Calculated properties

1. TiVAl₄B₁₂ [P6/mmm, hexagonal]: r²SCAN volume per atom 8.3 Å3/atom
2. Ge₉Si [I4̄, tetragonal]: r²SCANh volume per atom 22.3 Å3/atom
3. ZnGa₄As₄S [Imm2, orthorhombic]: r²SCAN volume per atom 22.1 Å3/atom
4. garnet-type Li₃Lu₃Te₂O₁₂: r²SCAN volume per atom 11.2 Å3/atom
5. ZnB₄N₄ [P3̄m1, trigonal]: r²SCAN+rVV10 volume per atom 9.7 Å3/atom
6. Ag₃Ru₄Te₈SBr [Pmn2₁, orthorhombic]: r²SCAN+rVV10 volume per atom 22.5 Å3/atom
7. GaSO₃Cl₂F [P1̄, triclinic]: r²SCAN+rVV10 volume per atom 19.3 Å3/atom
8. NaPbPt6O8 [Pm-3]: PBEsol volume per atom 12.0 Å3/atom
9. Nb₄SeS₃ [P6̄m2, hexagonal]: PBEsol volume per atom 15.7 Å3/atom
10. Ti₄SnV₂O₁₅ [C2/c, monoclinic]: r²SCAN+U volume per atom 10.7 Å3/atom
11. WReB [P4/mbm, tetragonal]: r²SCAN volume per atom 11.8 Å3/atom
12. Mg₃Ti₅N₈ [R3̄m, rhombohedral]: r²SCAN volume per atom 9.6 Å3/atom
13. GdFeCoNi3 [Amm2]: r²SCAN volume per atom 13.9 Å3/atom
14. Chevrel phase CaMo₆S₈: r²SCAN volume per atom 18.7 Å3/atom
15. Ba₂NbO₄ [I4/mmm, tetragonal]: r²SCAN volume per atom 16.1 Å3/atom
16. Dy₆BiO₁₂ [R3̄, rhombohedral]: r²SCAN volume per atom 13.9 Å3/atom
17. TaNbC2 [R-3m]: r²SCAN volume per atom 11.2 Å3/atom
18. NdHO [F4̄3m, cubic]: r²SCAN+rVV10 volume per atom 14.1 Å3/atom
19. CaBe3TeO7 [P63mc]: r²SCAN volume per atom 9.5 Å3/atom
20. MoPo₂ [P6₃/mmc, hexagonal]: r²SCAN+D4 volume per atom 28.2 Å3/atom
21. Cu₃TeSe₂ [Imm2, orthorhombic]: PBEsol volume per atom 19.9 Å3/atom
22. Li₂PdH₂ [I4/mmm, tetragonal]: r²SCAN volume per atom 9.8 Å3/atom
23. Ba3Al2Si3 [Cmcm]: vdW-DF3-opt2 volume per atom 27.1 Å3/atom
24. K₄BC₇SCl [P3m1, trigonal]: HSE06 volume per atom 21.1 Å3/atom
25. Pb₂TiO₄ [P4₂/mbc, tetragonal]: r²SCAN volume per atom 16.3 Å3/atom
26. BPO3 [R3]: r²SCAN volume per atom 10.8 Å3/atom
27. ZrAsTe [C2/m, monoclinic]: r²SCAN volume per atom 26.2 Å3/atom
28. Ba₇SrCaSi₁₂O₁₅(CN₂)₆N₈ [P1, triclinic]: PBE0 volume per atom 15.1 Å3/atom
29. Tl₂BaSnTe₄ [Pnma, orthorhombic]: r²SCAN+rVV10 volume per atom 37.9 Å3/atom
30. La₂Bi₁₂O₁₄(TeO₃)₄TeSe₂ [Fmm2, orthorhombic]: r²SCAN+rVV10 volume per atom 17.2 Å3/atom
31. Ac3SbO3 [Pnma]: r²SCAN volume per atom 24.8 Å3/atom
32. Nd₂SnS₄ [I4̄2d, tetragonal]: r²SCAN volume per atom 23.1 Å3/atom